DFT results

## Ba2InReO6 in Fm-3m
LDA results
electronic DOS in a window of about ±0.2 eV centered on the Fermi energy: 0.431 states/eV per atom
electron spin polarization in an energy window around EF: 89.12 %
highest spin magnetic moment among all atomic sites: 1.415 μB

## AlN, uniaxial [11-20] strain of +3.6%
PBE results
static εr: 9
experiment: unstrained AlN (hexagonal, P63mc): static permittivity 8.5

## alpha-GaAsO4, biaxially strained by +1.5% in the (11-20) plane
MACE-MPA-0 (machine-learned potential) results
E_strained − E_unstrained: 1.494 meV atom⁻¹
mean in-plane stress (negative in compression): 1.042 GPa

## SnSSe in P3m1, in the MoSSe lattice
PBE+D3(BJ) results
electronic DOS in a window of about ±0.4 eV centered on the Fermi energy: 0.521 states/eV per atom